Computed values

With rev-vdW-DF2, we obtain for TiSeHBr (space group R3m) (on the lattice of HfSeHBr) a shear modulus (VRH average) of 17.51 GPa, an aggregate Young's modulus Y (VRH) of 41.97 GPa, an elastic stiffness c11 of 93.17 GPa, an elastic stiffness c12 of 31.38 GPa and an elastic stiffness c13 of 0.58 GPa.
With MACE-MPA-0 (machine-learned potential), we obtain for Hf<sub>5</sub>In (space group Cmmm, No. 65) a shear modulus (VRH average) of 46.02 GPa, an aggregate Young's modulus Y (VRH) of 121.2 GPa, a Poisson's ratio (Hill) of 0.317, a speed of sound (longitudinal, polycrystalline) of 3.685 km s⁻¹, a polycrystalline shear wave velocity of 1.908 km s⁻¹ and an elastic-constant Debye temperature T<sub>D</sub> of 226.8 K.
Calculations on In<sub>2</sub>BP<sub>2</sub>As (space group Cm, No. 8) with r2SCAN meta-GGA yield a shear modulus (VRH average) of 44.70 GPa, an aggregate Young's modulus Y (VRH) of 113.1 GPa, a Poisson's ratio (Hill) of 0.266, a Vickers hardness H<sub>V</sub> from an empirical formula of 6.750 GPa and a speed of sound (longitudinal, polycrystalline) of 5.310 km s⁻¹.
With MACE-MPA-0 (machine-learned potential), we obtain for NbW<sub>4</sub>Mo<sub>5</sub> (space group P4/mmm, No. 123) a shear modulus (VRH average) of 128.9 GPa, an aggregate Young's modulus Y (VRH) of 341.6 GPa, an elastic stiffness c11 of 559.5 GPa, an elastic stiffness c12 of 206.4 GPa, an elastic stiffness c13 of 210.5 GPa and an elastic stiffness c33 of 561.0 GPa.
With SevenNet-l3i5 (machine-learned potential), we obtain for Y<sub>4</sub>PtTe<sub>3</sub> (space group Cmmm, No. 65) a shear modulus (VRH average) of 19.93 GPa, an aggregate Young's modulus Y (VRH) of 53.08 GPa, a Poisson's ratio (Hill) of 0.332, a speed of sound (longitudinal, polycrystalline) of 3.464 km s⁻¹, a polycrystalline shear wave velocity of 1.739 km s⁻¹ and an elastic-constant Debye temperature T<sub>D</sub> of 188.2 K.
Calculations on U<sub>2</sub>Nb (space group P6/mmm, No. 191) with PET-MAD-S 1.6 (machine-learned potential) yield a shear modulus (VRH average) of 28.11 GPa, an aggregate Young's modulus Y (VRH) of 78.76 GPa, an elastic stiffness c11 of 189.3 GPa, an elastic stiffness c12 of 152.6 GPa, an elastic stiffness c13 of 81.77 GPa and an elastic stiffness c33 of 191.8 GPa.
With rev-vdW-DF2, we obtain for Sn<sub>3</sub>SeTe<sub>2</sub> (space group P-3m1, No. 164) (remark: doubtful: differences from other cells or methods may come from unequal k-meshes, smearings or other settings) a shear modulus (VRH average) of 28.34 GPa and an aggregate Young's modulus Y (VRH) of 70.37 GPa.
Calculations on Ag5Cu3 (space group I4mm) with EAM (force field) yield a shear modulus (VRH average) of 40.66 GPa, an aggregate Young's modulus Y (VRH) of 110.3 GPa, an elastic stiffness c11 of 163.1 GPa, an elastic stiffness c12 of 119.7 GPa, an elastic stiffness c13 of 111.2 GPa and an elastic stiffness c33 of 151.2 GPa.
Calculations on Rb<sub>2</sub>GeClBr<sub>3</sub> (space group Immm, No. 71) with PET-OMAD-S (machine-learned potential) yield a shear modulus (VRH average) of 8.42 GPa, an aggregate Young's modulus Y (VRH) of 21.99 GPa, a Poisson's ratio (Hill) of 0.306, a speed of sound (longitudinal, polycrystalline) of 2.888 km s⁻¹, a polycrystalline shear wave velocity of 1.528 km s⁻¹ and an elastic-constant Debye temperature T<sub>D</sub> of 156.8 K.
With PET-OMat-S (machine-learned potential), we obtain for Ir<sub>7</sub>Sn (space group Fm-3m, No. 225) (on the lattice of Pt7Sn) a shear modulus (VRH average) of 122.7 GPa, an aggregate Young's modulus Y (VRH) of 308.4 GPa, an elastic stiffness c11 of 345.0 GPa, an elastic stiffness c12 of 145.2 GPa, an elastic stiffness c44 of 140.7 GPa and a Poisson's ratio (Hill) of 0.257.
With PET-MAD-S 1.6 (machine-learned potential), we obtain for Pd<sub>5</sub>AuP (space group P4/mmm, No. 123) a shear modulus (VRH average) of 49.48 GPa, an aggregate Young's modulus Y (VRH) of 134.6 GPa, an elastic stiffness c11 of 218.5 GPa, an elastic stiffness c12 of 147.0 GPa, an elastic stiffness c13 of 115.2 GPa and an elastic stiffness c33 of 253.1 GPa.
Calculations on VCr<sub>2</sub>GaB<sub>4</sub> (space group Pmmm, No. 47) with SevenNet-l3i5 (machine-learned potential) yield a shear modulus (VRH average) of 100.0 GPa, an aggregate Young's modulus Y (VRH) of 260.0 GPa, a Poisson's ratio (Hill) of 0.300, a speed of sound (longitudinal, polycrystalline) of 7.556 km s⁻¹, a polycrystalline shear wave velocity of 4.041 km s⁻¹ and an elastic-constant Debye temperature T<sub>D</sub> of 644.1 K.
With PET-OMat-S (machine-learned potential), we obtain for RuCu<sub>2</sub>Pt<sub>2</sub>Pd<sub>4</sub> (space group Imm2, No. 44) a shear modulus (VRH average) of 60.85 GPa, an aggregate Young's modulus Y (VRH) of 163.5 GPa, a Poisson's ratio (Hill) of 0.343, a speed of sound (longitudinal, polycrystalline) of 4.387 km s⁻¹, a polycrystalline shear wave velocity of 2.144 km s⁻¹ and an elastic-constant Debye temperature T<sub>D</sub> of 293.7 K.
Calculations on CaFeAuSi<sub>2</sub> (space group I-4m2, No. 119) with PET-OMat-S (machine-learned potential) (remark: not the ground state) yield a shear modulus (VRH average) of 49.71 GPa, an aggregate Young's modulus Y (VRH) of 125.5 GPa, an elastic stiffness c11 of 154.6 GPa, an elastic stiffness c12 of 33.03 GPa, an elastic stiffness c13 of 63.79 GPa and an elastic stiffness c33 of 171.2 GPa.
With PET-OMat-S (machine-learned potential), we obtain for TaTi<sub>3</sub>P<sub>2</sub> (space group I4mm, No. 107) a shear modulus (VRH average) of 88.64 GPa, an aggregate Young's modulus Y (VRH) of 226.6 GPa, an elastic stiffness c11 of 251.7 GPa, an elastic stiffness c12 of 143.1 GPa, an elastic stiffness c13 of 102.4 GPa and an elastic stiffness c33 of 333.4 GPa.
With SevenNet-l3i5+D3(BJ) (machine-learned potential), we obtain for Rb<sub>5</sub>RhTeO<sub>2</sub> (space group P4/mmm, No. 123) a shear modulus (VRH average) of 8.63 GPa, an aggregate Young's modulus Y (VRH) of 22.45 GPa, an elastic stiffness c11 of 35.64 GPa, an elastic stiffness c12 of 5.50 GPa, an elastic stiffness c13 of 10.00 GPa and an elastic stiffness c33 of 51.06 GPa.
With MACE-MPA-0 (machine-learned potential), we obtain for CrNi<sub>6</sub>Pb (space group P4/mmm, No. 123) a shear modulus (VRH average) of 71.19 GPa, an aggregate Young's modulus Y (VRH) of 186.3 GPa, an elastic stiffness c11 of 248.2 GPa, an elastic stiffness c12 of 123.2 GPa, an elastic stiffness c13 of 127.1 GPa and an elastic stiffness c33 of 213.7 GPa.
With PET-MAD-S 1.6 (machine-learned potential), we obtain for Cu<sub>4</sub>Ag<sub>2</sub>Al<sub>9</sub> (space group P-1, No. 2) a shear modulus (VRH average) of 37.98 GPa, an aggregate Young's modulus Y (VRH) of 100.9 GPa, an energy relative to the C2 ordering of -0.572 meV/atom, a Poisson's ratio (Hill) of 0.328, a speed of sound (longitudinal, polycrystalline) of 5.263 km s⁻¹ and a polycrystalline shear wave velocity of 2.662 km s⁻¹.
Calculations on Ni<sub>4</sub>Ru<sub>5</sub>Cu (space group P4/mmm, No. 123) with MACE-MPA-0 (machine-learned potential) yield a shear modulus (VRH average) of 100.0 GPa, an aggregate Young's modulus Y (VRH) of 264.3 GPa, an elastic stiffness c11 of 366.3 GPa, an elastic stiffness c12 of 193.5 GPa, an elastic stiffness c13 of 201.0 GPa and an elastic stiffness c33 of 302.9 GPa.
Calculations on Sc<sub>3</sub>InGa<sub>2</sub>Al<sub>4</sub>P<sub>10</sub> (space group C2, No. 5) with PET-MAD-S 1.6 (machine-learned potential) yield a shear modulus (VRH average) of 26.33 GPa, an aggregate Young's modulus Y (VRH) of 70.72 GPa, a Poisson's ratio (Hill) of 0.343, a speed of sound (longitudinal, polycrystalline) of 6.098 km s⁻¹, a polycrystalline shear wave velocity of 2.981 km s⁻¹ and an elastic-constant Debye temperature T<sub>D</sub> of 352.5 K.
With PET-OMAD-S (machine-learned potential), we obtain for ordered In<sub>0.5</sub>Al<sub>0.5</sub>P<sub>0.5</sub>Sb<sub>0.5</sub> (space group P-4m2, No. 115) a shear modulus (VRH average) of 26.99 GPa, an aggregate Young's modulus Y (VRH) of 70.02 GPa, an elastic stiffness c11 of 101.7 GPa, an elastic stiffness c12 of 25.42 GPa, an elastic stiffness c13 of 44.91 GPa and an elastic stiffness c33 of 83.48 GPa.
Calculations on FrKCuAuTe<sub>2</sub> (space group P3m1, No. 156) with PET-MAD-S 1.6 (machine-learned potential) yield a shear modulus (VRH average) of 14.62 GPa, an aggregate Young's modulus Y (VRH) of 37.47 GPa, an elastic stiffness c11 of 68.88 GPa, an elastic stiffness c12 of 32.50 GPa, an elastic stiffness c13 of 13.66 GPa and an elastic stiffness c33 of 30.41 GPa.
Calculations on CaH<sub>2</sub>S<sub>2</sub> (space group P-3m1, No. 164) with DFT-LDA yield a shear modulus (VRH average) of 10.91 GPa, an aggregate Young's modulus Y (VRH) of 28.72 GPa, an elastic stiffness c11 of 45.47 GPa, an elastic stiffness c12 of 27.83 GPa and an elastic stiffness c13 of 14.25 GPa.
Calculations on Ce<sub>2</sub>S<sub>2</sub>Te (space group P-3m1, No. 164) with PET-OMat-S (machine-learned potential) yield a shear modulus (VRH average) of 20.87 GPa, an aggregate Young's modulus Y (VRH) of 54.63 GPa, an elastic stiffness c11 of 71.47 GPa, an elastic stiffness c12 of 40.02 GPa, an elastic stiffness c13 of 32.34 GPa and an elastic stiffness c33 of 76.45 GPa.